First-principles data

Compound & Space group & Functional & Result \\
\hline
KTlCaBr6 & #163 & r2SCAN+rVV10 & mean K Bader volume 22.2 Å^3; mean Tl Bader volume 19.5 Å^3; mean Ca Bader volume 13.7 Å^3; mean Br Bader volume 42.1 Å^3 \\
LaYIn3 & #63 & r²SCAN & bulk modulus 56 GPa \\
Ba2ThTiS6 & #12 & r2SCAN+rVV10 & sulfur 3p occupation number per atom 4.9; normalized first moment of the occupied S 3p projected density of states about the VBM -1.91 eV \\
Rb2Ac2HfSe6 & #12 & r2SCAN+rVV10 & calculated direct band gap with SOC 2.41 eV \\
Li2SrTa2O7 & Cmcm & r²SCAN & bulk modulus (K) 111 GPa \\
Tl5Zr2F13 & #12 & r²SCAN & fluorine 2p occupation number per atom 5.6; normalized first moment of the occupied F 2p projected density of states about the VBM -2.71 eV \\
SrGe6N8 & #44 & r²SCAN & bulk modulus 119 GPa \\
Y6ReO12 & R-3 & r²SCAN & yttrium 4d occupation number per atom 1.2; normalized first moment of the occupied Y 4d projected density of states about the VBM -4.06 eV; rhenium 5d occupation number per atom 4.0; normalized first moment of the occupied Re 5d projected density of states about the VBM -5.94 eV; oxygen 2p occupation number per atom 4.9; normalized first moment of the occupied O 2p projected density of states about the VBM -3.67 eV \\
C8H6Br4 & #14 & r2SCAN+rVV10 & average electron effective mass 4.10 m0 \\
PbSbO2Br & #63 & r²SCAN & average electron effective mass 0.34 m0 \\
Ca2PdP2 & #12 & r²SCAN & bare Drude plasma energy 1.80 eV; smallest principal Drude plasma energy ħω_p 1.33 eV; lowest plasmon energy ħω_pl 15.29 eV; opaque-surface solar absorptance α_sol 64 %; visible light transmittance of a 10 nm film 41 %; bandwidth of hyperbolic dispersion 0.05 eV \\
Ce3ReN6 & #36 & r²SCAN & rhenium electric field gradient (Vzz) -28.2 ×10²¹ V/m²; ηQ(Re) 0.17; Re NQCC (absolute value) 1324 MHz; highest Re NQR frequency 395 MHz \\
Tl2AgMnCl6 & #87 & r2SCAN+U+rVV10 & net spin moment 0.40 Bohr magnetons per atom \\
NiRu3P8 & #10 & r²SCAN & bare Drude plasma energy 2.50 eV; smallest principal Drude plasma energy ħω_p 1.45 eV; opaque-surface solar absorptance α_sol 58 %; visible light transmittance of a 10 nm film 28 %; bandwidth of hyperbolic dispersion 0.00 eV; average interband contribution to Im(ε) in the 800–2500 nm range 8.0 \\
BaPbMnS3 & #63 & r2SCAN+rVV10 & electron m* (∥ c) 0.36 m0; effective electron mass in the a direction 2.1 m0; effective electron mass in the b direction 4.4 m0 \\
SmRh2Sn4 & #62 & r²SCAN & minimum rhodium–tin bond distance d_min 2.69 Å; minimum samarium–tin bond distance d_min 3.16 Å \\
BiNiSbO6 & #102 & r2SCAN+U & antimony 5s occupation number per atom 0.7; normalized first moment of the occupied Sb 5s projected density of states about the VBM -8.14 eV; antimony 5p occupation number per atom 1.0; normalized first moment of the occupied Sb 5p projected density of states about the VBM -4.72 eV; oxygen 2p occupation number per atom 5.0; normalized first moment of the occupied O 2p projected density of states about the VBM -2.60 eV \\
LiCaGe2 & Pnma & r²SCAN & E_form -0.58 eV/atom \\
Zr2FeAu & #123 & r²SCAN & Fermi-level density of states 0.74 per eV per atom \\
CeZnTl & P63/mmc & r²SCAN & ρλ along the worst axis 58.6 ×10⁻¹⁶ Ω m² \\
Cd(XeF2)(BF4)2 & #14 & r2SCAN+rVV10 & energy above the convex hull 3 meV atom⁻¹; crystal binding energy relative to isolated atoms 4.11 eV/atom; density 3.97 g/cm³; spin-orbit-corrected formation energy per atom -2.483 eV/atom \\
CeFeO3 orthoferrite & - & r2SCAN+U & oxygen 2p occupation number per atom 5.0; normalized first moment of the occupied O 2p projected density of states about the VBM -4.46 eV \\
Ba3Au2 & #166 & r2SCAN+rVV10 & mean Ba Bader volume 42.0 Å^3; mean Au Bader volume 44.7 Å^3 \\
Mg8RhGa2 & C2/m & r²SCAN & rhodium electric field gradient (Vzz) -3.65 ×10²¹ V/m²; ηQ(Rh) 0.07; gallium electric field gradient (Vzz) 3.63 ×10²¹ V/m²; ηQ(Ga) 0.70; Ga NQCC (absolute value) 15.0 MHz; highest Ga NQR frequency 8.11 MHz \\